DFT results

[DFT-r2SCAN] Zr4GaSi (I422), Al substituting for Ga, 1 in 4: density of electronic states g(E) within roughly 0.4 eV on either side of the Fermi level = 0.783 states/eV per atom
[DFT-PBEsol] 2H-InAs, Ge_In, sublattice concentration 1/18 (remark: doubtful): substitution energy = 0.82 eV